At the transition-state theory with Eckart tunneling on CCSD(T)//ωB97X-D3(BJ) level, the gas-phase reaction HfCl4 + cyclo[OSiH2OSiH2] → Hf(OSiH2OSiH2Cl)Cl3 (second reactant: a molecular model of a siloxane ring of two Si; surface modeled: silica) (remark: not checked against measurements; overstated, as the saddle lies below the reactants; its basis overbinds saddles with such heavy atoms, so the barrier is probably too low) shows a log₁₀ of the second-order rate constant (cm³ molecule⁻¹ s⁻¹) in the infinite-pressure limit at 100 °C of -9.6, a log₁₀ of the second-order rate constant (cm³ molecule⁻¹ s⁻¹) in the infinite-pressure limit at 200 °C of -9.7, a log₁₀ of the second-order rate constant (cm³ molecule⁻¹ s⁻¹) in the infinite-pressure limit at 300 °C of -10.1 and a log₁₀ of the second-order rate constant (cm³ molecule⁻¹ s⁻¹) in the infinite-pressure limit at 400 °C of -10.5. At the transition-state theory with Eckart tunneling on PBE0-D3(BJ)//ωB97X-D3(BJ) level, the gas-phase ligand exchange SiH3N(CH3)2 + Al(CH3)3 → SiH3CH3 + Al(N(CH3)2)(CH3)2 (remark: not checked against measurements; overstated, as the saddle lies below the reactants) shows a log₁₀ of the second-order rate constant (cm³ molecule⁻¹ s⁻¹) in the infinite-pressure limit at 100 °C of -17.1, a log₁₀ of the second-order rate constant (cm³ molecule⁻¹ s⁻¹) in the infinite-pressure limit at 200 °C of -16.9, a log₁₀ of the second-order rate constant (cm³ molecule⁻¹ s⁻¹) in the infinite-pressure limit at 300 °C of -16.7 and a log₁₀ of the second-order rate constant (cm³ molecule⁻¹ s⁻¹) in the infinite-pressure limit at 400 °C of -16.6. At the transition-state theory with Eckart tunneling on ωB97M-V//ωB97X-D3(BJ) (ωB97X-V for some structures) level, the gas-phase ligand exchange WOCl4 + Zn(C2H5)2 → WO(C2H5)Cl3 + Zn(C2H5)Cl (remark: not checked against measurements; overstated, as the saddle lies below the reactants; another path may be far faster) shows a log₁₀ of the second-order rate constant (cm³ molecule⁻¹ s⁻¹) in the infinite-pressure limit at 100 °C of -13.0, a log₁₀ of the second-order rate constant (cm³ molecule⁻¹ s⁻¹) in the infinite-pressure limit at 200 °C of -13.5, a log₁₀ of the second-order rate constant (cm³ molecule⁻¹ s⁻¹) in the infinite-pressure limit at 300 °C of -13.9 and a log₁₀ of the second-order rate constant (cm³ molecule⁻¹ s⁻¹) in the infinite-pressure limit at 400 °C of -14.1. According to transition-state theory with Eckart tunneling on PW6B95-D3(BJ)//ωB97X-D3(BJ), the gas-phase reaction Ru(cyclo[CHCHCHCHN])(EtCp) + SiH(NH2)3 → RuH(EtCp) + Si(NH2)3(cyclo[NCHCHCHCH]) (second reactant: a molecular model of a hydride on nitride; surface modeled: silicon nitride) (remark: not checked against measurements; in ωB97M-V at 300 °C it's limited by the products' separation, so only an upper bound; another of the model's groups binds in the highest saddle, which may lie too low) has a log₁₀ of the second-order rate constant (cm³ molecule⁻¹ s⁻¹) in the infinite-pressure limit at 100 °C of -35.7, a log₁₀ of the second-order rate constant (cm³ molecule⁻¹ s⁻¹) in the infinite-pressure limit at 200 °C of -29.8, a log₁₀ of the second-order rate constant (cm³ molecule⁻¹ s⁻¹) in the infinite-pressure limit at 300 °C of -26.0 and a log₁₀ of the second-order rate constant (cm³ molecule⁻¹ s⁻¹) in the infinite-pressure limit at 400 °C of -23.4. According to transition-state theory with Eckart tunneling on CCSD(T)//ωB97X-D3(BJ), the gas-phase oxidative addition RhCl(PF3)2 + HCl → RhHCl2(PF3)2 (remark: the same calculation in ωB97M-V missed its lab check on rates; overstated, as the saddle lies below the reactants; may be far slower at low pressure; its basis overbinds saddles with such heavy atoms, so the barrier is probably too low) has a log₁₀ of the second-order rate constant (cm³ molecule⁻¹ s⁻¹) in the infinite-pressure limit at 100 °C of -12.2, a log₁₀ of the second-order rate constant (cm³ molecule⁻¹ s⁻¹) in the infinite-pressure limit at 200 °C of -12.4, a log₁₀ of the second-order rate constant (cm³ molecule⁻¹ s⁻¹) in the infinite-pressure limit at 300 °C of -12.5 and a log₁₀ of the second-order rate constant (cm³ molecule⁻¹ s⁻¹) in the infinite-pressure limit at 400 °C of -12.5. According to transition-state theory with Eckart tunneling on PW6B95-D3(BJ)//ωB97X-D3(BJ), the protonolysis reaction HfCl4(g) + N2H4(g) → Hf(NH2NH)Cl3(g) + HCl(g) (remark: the same calculation in ωB97M-V missed its lab check on rates) has a log₁₀ of the second-order rate constant (cm³ molecule⁻¹ s⁻¹) in the infinite-pressure limit at 100 °C of -16.4, a log₁₀ of the second-order rate constant (cm³ molecule⁻¹ s⁻¹) in the infinite-pressure limit at 200 °C of -15.8, a log₁₀ of the second-order rate constant (cm³ molecule⁻¹ s⁻¹) in the infinite-pressure limit at 300 °C of -15.4 and a log₁₀ of the second-order rate constant (cm³ molecule⁻¹ s⁻¹) in the infinite-pressure limit at 400 °C of -15.1. At the transition-state theory with Eckart tunneling on PW6B95-D3(BJ)//ωB97X-D3(BJ) level, the gas-phase reaction HCl + Si(OCH3)(OSiH3)3 → Si(OH)(OSiH3)3 + CH3Cl (second reactant: a molecular model of a methoxy group; surface modeled: silica) (remark: not checked against measurements) shows a log₁₀ of the second-order rate constant (cm³ molecule⁻¹ s⁻¹) in the infinite-pressure limit at 100 °C of -45.0, a log₁₀ of the second-order rate constant (cm³ molecule⁻¹ s⁻¹) in the infinite-pressure limit at 200 °C of -38.4, a log₁₀ of the second-order rate constant (cm³ molecule⁻¹ s⁻¹) in the infinite-pressure limit at 300 °C of -34.1 and a log₁₀ of the second-order rate constant (cm³ molecule⁻¹ s⁻¹) in the infinite-pressure limit at 400 °C of -31.0. At the transition-state theory with Eckart tunneling on PW6B95-D3(BJ)//ωB97X-D3(BJ) level, the gas-phase abstraction AlF3 + SiCl3 → AlF2 + SiCl3F (remark: a lower saddle may exist) shows a log₁₀ of the second-order rate constant (cm³ molecule⁻¹ s⁻¹) in the infinite-pressure limit at 100 °C of -17.0, a log₁₀ of the second-order rate constant (cm³ molecule⁻¹ s⁻¹) in the infinite-pressure limit at 200 °C of -16.5, a log₁₀ of the second-order rate constant (cm³ molecule⁻¹ s⁻¹) in the infinite-pressure limit at 300 °C of -16.1 and a log₁₀ of the second-order rate constant (cm³ molecule⁻¹ s⁻¹) in the infinite-pressure limit at 400 °C of -15.8.